DFT results

- monoclinic HfO<sub>2</sub> (P2<sub>1</sub>/c), defect pair of a substitutional Y impurity at the Hf site and a H interstitial (Y<sub>Hf</sub>–H<sub>i</sub>): HSE (remark: shallow levels aren't counted) most positive stable charge state 1 e, lowest stable charge state -2 e